Simulation summary

unpassivated clean GaAs(110) surface, reaction CCl4(g) → CCl3* + Cl* (dissociative adsorption; CCl3 goes to the As atom and Cl to the Ga atom) at two bonded surface atoms (bare Ga and bare As), in-plane supercell area 1.35 nm² by r2SCAN+rVV10 → C-As distance at the transition state (a bond that the reaction forms) 4.06 Å, Cl-Ga distance at the transition state (a bond that the reaction forms) 2.35 Å, C-Cl distance at the transition state (a bond that the reaction breaks) 2.40 Å, lower bound on the transition state's imaginary frequency 224 cm-1